* (111) cubic PtAg3 surface (space group Pm-3m), 9.3 Å slab: EAM (force field) surface energy 1.2 J m⁻²
* (100) tetragonal Hg2Cd3Se5 surface (space group I-4m2), 8.7 Å slab: PET-OMAD-S (machine-learned potential) surface energy 0.3 J m⁻²
* (11-20) rhombohedral PdCo surface (space group R-3m), 4.0 Å slab: CHGNet 0.3.0 (machine-learned potential) surface energy 1.4 J m⁻²
* (100) tetragonal Ni2FeMn surface (space group I-4m2), 3.6 Å slab: PET-OMat-S (machine-learned potential) surface energy 2.1 J m⁻²
* (100) orthorhombic CdBa2As2 surface (space group Cmc2_1), 4.6 Å slab: WC (remark: doubtful: it includes the strain energy of another functional's geometry) surface energy 0.6 J m⁻²
* (100) orthorhombic Al2InMgSi2 surface (space group Pmn2_1), 7.9 Å slab: DFT-PBE (remark: doubtful: it includes the strain energy of another functional's geometry) surface energy 0.6 J m⁻²
* (11-20) trigonal InAlCO surface (space group P3m1), 6.9 Å slab: DFT-PBEsol surface energy 0.6 J m⁻²
* (110) tetragonal NbO2 surface (space group I4_1/a), 3.4 Å slab: PW91 (remark: doubtful: it includes the strain energy of another functional's geometry) surface energy 1.2 J m⁻²
* (100) monoclinic PdCoGe2 surface (space group P2_1), 9.5 Å slab: DFT-PBE (remark: doubtful: it includes the strain energy of another functional's geometry) surface energy 0.9 J m⁻²
* (001) orthorhombic Sn2ZnO5 surface (space group Cmcm), 15.6 Å slab: MACE-MPA-0 (machine-learned potential) surface energy 1.4 J m⁻²
* CsRbO2 (space group Imm2), (100) surface, 4.2 Å film: SevenNet-0 (machine-learned potential) surface energy 0.2 J m⁻²
* (10-10) rhombohedral ZnMgO2 surface (space group R-3m), 3.5 Å slab: SevenNet-l3i5 (machine-learned potential) surface energy 1.4 J m⁻²
* zinc-blende ZnSe (space group F-43m), (110) surface, 11.9 Å film: DFT-PBE (remark: doubtful: it includes the strain energy of another functional's geometry) surface energy 0.3 J m⁻² [measured: surface energy 0.6 J/m² ((110) face, fracture energy, fracture experiments)]
* (100) orthorhombic Au3K2 surface (space group Immm), 4.8 Å slab: DFT-r2SCAN (remark: doubtful: it includes the strain energy of another functional's geometry) surface energy 0.4 J m⁻²
* (001) orthorhombic InSe surface (space group Pnnm), 8.3 Å slab: DFT-PBEsol surface energy 0.3 J m⁻²
* (010) orthorhombic AuCa3 surface (space group Pnma), 9.7 Å slab: DFT-PBEsol surface energy 0.6 J m⁻²